Simulation summary

## RuSn₂ (I4/mcm), In_{Sn} defect, on 1 of 16 sublattice sites
optB88-vdW results
density of states within about 0.4 eV of the Fermi level: 0.675 states/eV per atom